Computed values

ωB97M-V//PBE0-D3(BJ) run on gaseous [MoCl5]2 (remark: a ground state's spin is unsure) finished: open-shell broken-symmetry singlet energy relative to the triplet = 0.5 kJ mol⁻¹
ωB97M-V//PBE0-D3(BJ) run on gaseous MoF4 finished: open-shell broken-symmetry singlet energy relative to the triplet = 34.7 kJ mol⁻¹
PBE0-D3(BJ) run on gaseous NiCl2(PH3) (remark: a ground state's spin is unsure) finished: open-shell broken-symmetry singlet energy relative to the triplet = 28.1 kJ mol⁻¹
PBE0-D3(BJ) run on gaseous Ru(mmp)2, mmp: 1-methoxy-2-methyl-2-propoxo finished: open-shell broken-symmetry singlet energy relative to the triplet = 16.4 kJ mol⁻¹
r2SCAN-D4//PBE0-D3(BJ) run on gaseous NiCl2(OMe2) finished: open-shell broken-symmetry singlet energy relative to the triplet = 58.2 kJ mol⁻¹
ωB97M-V//PBE0-D3(BJ) run on gaseous MoO2 finished: open-shell broken-symmetry singlet energy relative to the triplet = 22.9 kJ mol⁻¹
ωB97M(2)//PBE0-D3(BJ) run on gaseous MoHCl3(PMe3)2 finished: open-shell broken-symmetry singlet energy relative to the triplet = 18.9 kJ mol⁻¹
PBE0-D3(BJ) run on gaseous WOCl2 (remark: a ground state's spin is unsure) finished: energy of the broken-symmetry singlet relative to the triplet = 13.2 kJ/mol
ωB97M(2)//PBE0-D3(BJ) run on gaseous NiCl2(py), py: pyridine finished: open-shell broken-symmetry singlet energy relative to the triplet = 32.4 kJ mol⁻¹
PBE0-D3(BJ) run on gaseous Ru(Me-amd)2, Me-amd: N,N'-dimethylacetamidinato finished: open-shell broken-symmetry singlet energy relative to the triplet = 29.3 kJ mol⁻¹
r2SCAN-D4//PBE0-D3(BJ) run on gaseous RuHF5 (remark: a species has a lower, rearranged form) finished: open-shell broken-symmetry singlet energy relative to the triplet = 30.6 kJ mol⁻¹
r2SCAN-D4//PBE0-D3(BJ) run on gaseous Ni(nacnac)2, nacnac: N,N'-dimethyl-2,4-pentanediiminato finished: open-shell broken-symmetry singlet energy relative to the triplet = 23.1 kJ mol⁻¹
PBE0-D3(BJ) run on gaseous MoHCl3(NCMe)2, NCMe: acetonitrile finished: open-shell broken-symmetry singlet energy relative to the triplet = 32.9 kJ mol⁻¹
ωB97M(2)//PBE0-D3(BJ) run on gaseous NiHCl (remark: the program warned about an electronic state) finished: open-shell broken-symmetry singlet energy relative to the triplet = 26.2 kJ mol⁻¹
ωB97M-V//PBE0-D3(BJ) run on gaseous RhF (remark: spin-orbit coupling is treated only roughly; the program warned about an electronic state) finished: open-shell broken-symmetry singlet energy relative to the triplet = 18.3 kJ mol⁻¹
ωB97M-V//PBE0-D3(BJ) run on gaseous Ru(iPr-amd)2, iPr-amd: N,N'-diisopropylacetamidinato finished: open-shell broken-symmetry singlet energy relative to the triplet = 38.6 kJ mol⁻¹
PBE0-D3(BJ) run on gaseous NiCl2(SMe2) finished: open-shell broken-symmetry singlet energy relative to the triplet = 38.8 kJ mol⁻¹
PBE0-D3(BJ) run on gaseous IrHF4 (remark: spin-orbit coupling is treated only roughly; a ground state's spin is unsure) finished: open-shell broken-symmetry singlet energy relative to the triplet = 8.1 kJ mol⁻¹
ωB97M(2)//PBE0-D3(BJ) run on gaseous ReI5 finished: open-shell broken-symmetry singlet energy relative to the triplet = 22.9 kJ mol⁻¹
ωB97M-V//PBE0-D3(BJ) run on gaseous TaH3 (remark: spin-orbit coupling is treated only roughly) finished: open-shell broken-symmetry singlet energy relative to the triplet = 21.2 kJ mol⁻¹
r2SCAN-D4//PBE0-D3(BJ) run on gaseous Ni(iPrCp)2 finished: open-shell broken-symmetry singlet energy relative to the triplet = 33.4 kJ mol⁻¹
PBE0-D3(BJ) run on gaseous [MoEt5]2 (remark: a ground state's spin is unsure) finished: open-shell broken-symmetry singlet energy relative to the triplet = -0.1 kJ mol⁻¹
ωB97M-V//PBE0-D3(BJ) run on gaseous TiF2 finished: open-shell broken-symmetry singlet energy relative to the triplet = 32.7 kJ mol⁻¹
ωB97M(2)//PBE0-D3(BJ) run on gaseous NbBr3 finished: open-shell broken-symmetry singlet energy relative to the triplet = 22.4 kJ mol⁻¹
ωB97M(2)//PBE0-D3(BJ) run on gaseous RuF6 finished: open-shell broken-symmetry singlet energy relative to the triplet = 28.3 kJ mol⁻¹
ωB97M-V//PBE0-D3(BJ) run on gaseous ZrH2 (remark: a ground state's spin is unsure) finished: open-shell broken-symmetry singlet energy relative to the triplet = 9.2 kJ mol⁻¹
PBE0-D3(BJ) run on gaseous [Mo(OH)5]2 (remark: a ground state's spin is unsure) finished: open-shell broken-symmetry singlet energy relative to the triplet = 0.0 kJ mol⁻¹
r2SCAN-D4//PBE0-D3(BJ) run on gaseous ZrCl2 (remark: a ground state's spin is unsure) finished: open-shell broken-symmetry singlet energy relative to the triplet = 16.2 kJ mol⁻¹
PBE0-D3(BJ) run on gaseous CrCl4 finished: open-shell broken-symmetry singlet energy relative to the triplet = 56.1 kJ mol⁻¹
PBE0-D3(BJ) run on gaseous VBr3 finished: open-shell broken-symmetry singlet energy relative to the triplet = 39.0 kJ mol⁻¹
ωB97M-V//PBE0-D3(BJ) run on gaseous Ni(EtCp)2 finished: open-shell broken-symmetry singlet energy relative to the triplet = 42.2 kJ mol⁻¹
ωB97M(2)//PBE0-D3(BJ) run on gaseous CoCp(CO)(thf), thf: tetrahydrofuran (remark: a ground state's spin is unsure) finished: open-shell broken-symmetry singlet energy relative to the triplet = -60.5 kJ mol⁻¹